DFT results

According to ωB97M(2) with measured sublimation enthalpies and rev-vdW-DF2's formation energy of the solid, the reaction 2 NiCp2(g) + SiH3CH3(g) → Ni2Si(s) + 4 CpH(g) + 1/2 C2H4(g) (remark: the same calculation in ωB97M-V missed its lab check) has a reaction enthalpy at 298 K of -0.56 eV.
According to DFT (LDA), AgNbO3 (perovskite) (P21/c, cell relaxed at zero pressure, pseudocubic frame with a ≤ b ≤ c) (remark: the same calculation in PBEsol on the r2SCAN+rVV10 structure missed its lab check) has an optical permittivity along a of 7.77, an optical permittivity along b of 7.77 and an optical permittivity along c of 7.38.
At the r2SCAN+rVV10 level, Ni on Mo's site in 2H-MoS2 (P63/mmc) shows a Bader charge of the Ni atom (defect charge +1) of 0.58 e.
According to rev-vdW-DF2, the H2 adsorption complex on clean Ru(0001) (undissociated, 0.99 molecules/nm²) (remark: partly dissociated, with a bond stretched by over 18%; at best metastable, as a reacted form is lower in r2SCAN+rVV10) has a shortest bond from adsorbate H to surface Ru of 1.74 Å.
At the LAK on r2SCAN geometries level, a Ga atom (bonded to 4 O; 3.99 Å from the defect) at an O vacancy holding one H (charge -1; as H on metal; the missing O was bonded to 1 Ga and 3 Zn; nearest metals Zn at 1.4 Å, Zn at 1.9 Å, Zn at 2.0 Å, Ga at 2.3 Å and Zn at 3.3 Å) in amorphous gallium-zinc oxide (1:5 Ga:Zn) (remark: such values missed their lab check; a learned potential made the glass; it may ionize in a larger cell; metals trap two of the electrons, and in HSE06 such forms are almost never as stable as charge +1) shows a quadrupole coupling C_Q of ⁷¹Ga of 29.2 MHz.
At the optB88-vdW//rev-vdW-DF2 level, the reaction Ni(iPr-dad)* → Ni* + iPr-dad* on Ni(111) (iPr-dad: 1,4-diisopropyl-1,4-diazabutadiene) (remark: the same calculation in rev-vdW-DF2 missed its lab check) shows an activation barrier from the adsorbed reactant of 0.78 eV.
At the harmonic transition-state theory on rev-vdW-DF2 level, *CCHCHCHC(C)O + *O → *CCHCHCC(C)O + *OH on Ir(211) (remark: this method missed its lab check on barriers) shows a log10 of the forward rate constant in s⁻¹ (200 °C, per site at unit coverages) of -3.2, a log10 of the forward rate constant in s⁻¹ (300 °C, per site at unit coverages) of -0.3, a log10 of the forward rate constant in s⁻¹ (400 °C, per site at unit coverages) of 1.8 and a log10 of the backward rate constant in s⁻¹ (300 °C, per site at unit coverages) of 0.8.
At the r2SCAN on r2SCAN+rVV10 geometries level, a surface O atom (bonded to H, O and Hf; donating an H bond to F; 0.2 Å below the adsorbate-free surface's top heavy atom) beside reacted XeF2 (split into Xe (on Hf) and 2 × F (on Hf)) on surface-hydroxylated m-HfO2(-111) (2.3 OH_t and 2.3 OH_br per nm²) (adsorbed at an areal density of 0.76/nm²) (remark: other products may be lower) shows a Bader charge of O (ground state) of -0.73 e.
At the LAK on r2SCAN geometries level, an O atom (bonded to 3 In and 1 Zn; 3.30 Å from the defect) at interstitial H (charge -1; as H on metal; nearest metals In at 1.8 Å, In at 2.0 Å, In at 2.4 Å, In at 3.2 Å and In at 3.6 Å) in amorphous mixed oxide of indium, gallium and zinc in the atomic proportions 4:1:1 (remark: such values missed their lab check; a learned potential made the glass; the structure isn't a minimum in HSE06; usually not the lowest form at this charge; includes a lasting rearrangement of the glass) shows a quadrupole coupling C_Q of ¹⁷O of 2.77 MHz.
At the PBE0-D3(BJ)/SMD//B3LYP-D4 level, F⁻ attack on a Si(GeH3)2F-GeH3 cluster representing SiGe with Si–Ge bond rupture in aqueous medium (1 M etchant, 3 more waters treated explicitly, associative channel) (remark: this method missed its lab check; no saddle was found, so a constrained structure stands in for it; in ωB97M-V/SMD it lies below a neighboring minimum, so is no barrier from that side) shows a Gibbs energy of the first transition state relative to the separated reactants (Si-F forms, 25 °C) of 35.7 kJ/mol and a Gibbs energy of the third transition state relative to the separated reactants (Si-O forms, 25 °C) of 58.9 kJ/mol.
According to PBE0-D3(BJ)//ωB97X-D3(BJ), gas-phase negative ion formation via e⁻ + TiOCl2 → TiCl2 + O⁻ (remark: not checked against measurements) has a thermochemical threshold energy at 0 K of 4.95 eV.
At the harmonic transition-state theory on r2SCAN+rVV10//rev-vdW-DF2 level, the reaction SiH4* + F* → SiH3* + HF* on Mo(110) precovered with 10.7 F per nm² (1.12 nm² cell) (remark: the same calculation in rev-vdW-DF2 missed its lab check on clean surfaces' barriers; an adsorbed state may be short-lived; the layer rearranges into a higher form than its reference, and a lower one may exist; the layer has a lower arrangement that the search missed; the barrier may be too high, as the path starts above the reactants' lowest state; only an estimate, as no saddle converged) shows a log10 of the backward rate constant in s⁻¹ (300 °C, per site at unit coverages) of -1.7.
According to DFT-HSE06, defect complex of an oxygen vacancy and an added nitrogen atom near the a-HfO2/a-InGaZn4O7 heterointerface (within non-crystalline InGaZn4O7, 0.6 Å from interface no. 1) (remark: one site in one model) has a net spin moment (charge state +1) of 0.00 μB, a length of the N atom's shortest bond, to O (charge state +1) of 1.507 Å and an intrinsic atomic orbital (IAO) charge of the N atom (charge state +1) of -0.73 e.
At the ωB97M-V//ωB97X-D3(BJ) level, the gas-phase dissociation Sc(SiH3)Cl2⁻ → ScCl2⁻ + SiH3 (remark: not checked against measurements) shows a dissociation energy at 0 K of 2.77 eV.
At the HSE06 on r2SCAN geometries level, an O atom (bonded to 3 In; 2.60 Å from the defect) at interstitial H (charge -1; as H on metal; nearest metals In at 1.9 Å, In at 2.0 Å, In at 2.9 Å, In at 3.1 Å and In at 3.1 Å) in In2O3 in the amorphous phase (remark: such values missed their lab check; a learned potential made the glass; usually not the lowest form at this charge) shows a quadrupole coupling C_Q of ¹⁷O of 6.14 MHz.
At the r2SCAN+SOC level, Zr2NiP (P21/m, monoclinic) (after r2SCAN structural relaxation, unit cell with b < a < c) shows a mean Fermi velocity of 3.54 ×10⁵ m/s.
According to scalar-relativistic MP2, an isolated pair of neutral Ge and W atoms (lowest electronic state found, head-on collision, by centre-of-mass energy) (remark: not checked against measurements; lacks spin-orbit coupling, which matters here; less sure, as one determinant describes the pair poorly) has a distance of closest approach (at 30 eV) of 1.383 Å.
At the r2SCAN+rVV10//rev-vdW-DF2 level, BO_ads → B_ads + O_ads on RhAl(110), Al/Rh-terminated (remark: the same calculation in rev-vdW-DF2 missed its lab check) shows an activation barrier from the adsorbed reactant of 1.88 eV.
At the DFT (LDA) level, vacancy-compensated Yb-doped ZrO2 in the antipolar Pbca structure, 6.25% Yb on cation sites, 1.56% V_O on O sites (fully relaxed Zr30Yb2O63 supercell, one special quasi-random structure) (remark: not checked against measurements; 4f levels left out) shows a computed band gap (counting any defect levels) of 3.38 eV.
According to DFT-HSE06, an O vacancy near the interface of amorphous Al2O3 on β-Ga2O3(-201) (0.7 Å into the amorphous Al2O3 from interface 2, at a site bonded to 2 Al + 2 Ga) (remark: one site in one model) has a net spin moment (charge state +1) of 1 μB, a shortest distance across the vacancy, Ga-Ga (charge state +1) of 2.97 Å and a largest Hirshfeld spin of one atom, on Ga (charge state +1) of 0.21 μB.
According to ωB97X-D3(BJ), gaseous GaCl2(OH)⁻ (doublet, anion of: dichloro(hydroxo)gallium) has a Hirshfeld charge on the Ga atom of 0.17 e, a least positive Hirshfeld charge on one Cl atom of -0.41 e, a most positive Hirshfeld charge on one Cl atom of -0.40 e, a Hirshfeld charge on the hydroxo ligand of -0.36 e, a Hirshfeld spin population on the Ga atom of 0.70 and a lowest Hirshfeld spin population on one Cl atom of 0.10.
At the rev-vdW-DF2 level, the reaction AlCl3F* → AlCl3* + F* on Al-terminated Al3Ta(110) (remark: this method puts whole depositions too far uphill) shows a reaction energy (each species adsorbed separately) of 0.15 eV.
According to HSE06 on r2SCAN geometries, an O atom (bonded to 2 In and 1 Ga; 3.21 Å from the defect) at an O vacancy holding one H (charge -1; as H on metal; the missing O was bonded to 2 In and 1 Zn; nearest metals In at 1.6 Å, In at 1.8 Å, Zn at 2.2 Å, Zn at 2.6 Å and In at 3.4 Å) in amorphous InGaZnO4 of low density (5.24 g/cm³) (remark: such values missed their lab check; a learned potential made the glass; metals trap two of the electrons, and in HSE06 such forms are almost never as stable as charge +1) has a quadrupole coupling C_Q of ¹⁷O of 4.07 MHz.
According to DFT-r2SCAN, W-site S at the commensurate tetragonal WSi2(110)/TiN(111) heterointerface, N-terminated on the TiN side (0.71 nm² of interface per solute atom, surface cell ratio 4:9, relative rotation 0.2°, residual TiN strain 1.2% / 0.4%) (remark: this method missed its lab check; an idealized interface, with no sites tried inside the TiN; a lower, rearranged form isn't counted) has a Rice-Wang change in the work of separation per solute atom (negative if embrittling) (solute on the WSi2 fracture surface) of -3.62 eV and a change in the work of separation per area (solute on the WSi2 fracture surface) of -0.82 J/m².